DFT results

- CdTiPAs in R3m, no. 160, (0001)-plane biaxial strain: -2%: DFT-PBEsol (0001) out-of-plane strain 3.060 %
- HgZnSSe in P3m1, no. 156, (0001)-plane biaxial strain: +0.8%: DFT-PBEsol (0001) out-of-plane strain -0.592 %
- Sn2GeSi2 in R3m, no. 160, (0001)-plane biaxial strain: -2%: DFT-PBEsol (0001) out-of-plane strain 0.988 %
- WMo3S4Se4 in P3m1, +2% biaxial strain in the (0001) plane: r²SCAN+D3(BJ) (0001) out-of-plane strain -0.790 %
- AgCu2Sn in P-6m2, no. 187, (0001)-plane biaxial strain: +1.6%: DFT-r2SCAN (0001) out-of-plane strain -1.425 %
- ScInO3 in R-3, no. 148, (0001)-plane biaxial strain: -0.5%: DFT-PBEsol (0001) out-of-plane strain 0.409 %
- Ta2NbV3N6 in P-6, no. 174, (0001)-plane biaxial strain: +2%: DFT-r2SCAN (0001) out-of-plane strain -0.838 %
- AlTiGeN in P-6m2, no. 187, (0001)-plane biaxial strain: -1%: rev-vdW-DF2 (0001) out-of-plane strain 0.527 %
- MnGeO3 in R3c, no. 161, (0001)-plane biaxial strain: -2.4%: DFT-PBE (0001) out-of-plane strain 2.163 %
- CuPt-ordered InGaSb2, (0001)-plane biaxial strain: -0.75%: DFT-PBEsol (0001) out-of-plane strain 0.415 %
- YLuO3 in P3m1, no. 156, (0001)-plane biaxial strain: -2%: DFT-r2SCAN (0001) out-of-plane strain 2.233 %
- 4H-ZnSe, (0001)-plane biaxial strain: +1.2%: DFT-PBEsol (0001) out-of-plane strain -0.735 %
- PtAuIn4 in R-3m, no. 166, (0001)-plane biaxial strain: +0.75%: DFT-PBEsol (0001) out-of-plane strain -0.850 %
- 2H-WSSe in P63mc, -1% biaxial strain in the (0001) plane: r²SCAN+D3(BJ) (0001) out-of-plane strain 0.408 %
- wurtzite ZnS in P63mc, no. 186, (0001)-plane biaxial strain: -1%: DFT-r2SCAN (0001) out-of-plane strain 0.574 %
- NbMoN2 in P-3m1, no. 164, (0001)-plane biaxial strain: -2%: DFT-r2SCAN (0001) out-of-plane strain 0.989 %
- In4GaBi5 in R3m, +1.5% biaxial strain in the (0001) plane: DFT-PBE (0001) out-of-plane strain -1.099 %
- Cd2AlIn3O8 in R-3m, no. 166, (0001)-plane biaxial strain: +2.4%: DFT-PBE (0001) out-of-plane strain -1.865 %
- Mg4TeSe3 in R3m, no. 160, (0001)-plane biaxial strain: -3%: DFT-PBE (0001) out-of-plane strain 2.288 %
- WMoAl10 in P312, no. 149, (0001)-plane biaxial strain: -1%: DFT-PBE (0001) out-of-plane strain 0.420 %
- β-Ge3N4 in P63/m, no. 176, (0001)-plane biaxial strain: +0.5%: DFT-PBE (0001) out-of-plane strain -0.226 %
- PbZnI4 in P3m1, no. 156, (0001)-plane biaxial strain: -2.4%: PBE+D3(BJ) (0001) out-of-plane strain 1.644 %
- Sn3GeTe3Se in R3m, no. 160, (0001)-plane biaxial strain: -3%: DFT-PBEsol (0001) out-of-plane strain 4.399 %
- WMo3Se4Te4 in P-6m2, no. 187, (0001)-plane biaxial strain: +2%: rev-vdW-DF2 (0001) out-of-plane strain -1.102 %
- TaW2N3 in P-62c, no. 190, (0001)-plane biaxial strain: -1.2%: DFT-PBE (0001) out-of-plane strain 0.648 %
- Y2Ni2SiTe in R3m, no. 160, (0001)-plane biaxial strain: -1%: DFT (LDA) (0001) out-of-plane strain 1.110 %
- BaMg2Bi2 in P-3m1, -3% biaxial strain in the (0001) plane: DFT-PBE (0001) out-of-plane strain 1.912 %
- InGaSc2N4 in R3m, no. 160, (0001)-plane biaxial strain: +1.5%: DFT-PBE (0001) out-of-plane strain -0.983 %
- ScNbSe4 in P-6m2, no. 187, (0001)-plane biaxial strain: +1.2%: PBE+D3(BJ) (0001) out-of-plane strain -0.886 %
- smithsonite (ZnCO3) in R-3c, +2.25% biaxial strain in the (0001) plane: DFT-PBEsol (0001) out-of-plane strain -2.242 %
- Li6CdZn in R-3m, -3.6% biaxial strain in the (0001) plane: DFT-PBEsol (0001) out-of-plane strain 2.166 %
- 1T-HfSe2, (0001)-plane biaxial strain: +1.5%: PBE+D3(BJ) (0001) out-of-plane strain -0.597 %